Calculated properties

Crystal  System  Functional  Remark  Result
gaseous AlCl2(hfac)  name: dichloro(hexafluoroacetylacetonato)aluminium  G0W0@ωB97X-D3(BJ)//ωB97X-D3(BJ)  not checked against measurements  EB of occupied level 20 (numbered from the HOMO, degenerate levels grouped) 19.8 eV; EB of occupied level 21 (numbered from the HOMO, degenerate levels grouped) 20.3 eV; EB of occupied level 22 (numbered from the HOMO, degenerate levels grouped) 21.3 eV; EB of occupied level 23 (numbered from the HOMO, degenerate levels grouped) 22.2 eV; EB of occupied level 24 (numbered from the HOMO, degenerate levels grouped) 23.1 eV; EB of occupied level 25 (numbered from the HOMO, degenerate levels grouped) 24.8 eV
gaseous ZnMe(hmds)  name: (bis(trimethylsilyl)amido)(methyl)zinc  G0W0@ωB97X-D3(BJ)//ωB97X-D3(BJ)  not checked against measurements  EB of occupied level 20 (numbered from the HOMO, degenerate levels grouped) 21.9 eV; EB of occupied level 21 (numbered from the HOMO, degenerate levels grouped) 22.4 eV; EB of occupied level 22 (numbered from the HOMO, degenerate levels grouped) 22.8 eV; EB of occupied level 23 (numbered from the HOMO, degenerate levels grouped) 24.5 eV